According to r2SCAN+rVV10 with HSE06 band edges, the pyrite CuS₂(110)/hexagonal BaAgP(112̄0) interface (remark: this method failed a lab check: a barrier's change between two metals on one substrate) has an electron barrier of 0.874 eV and a hole barrier of -0.139 eV.
At the r2SCAN+rVV10 with HSE06 band edges level, Pd(111) in contact with MgO(001) shows an electron barrier of 4.24 eV.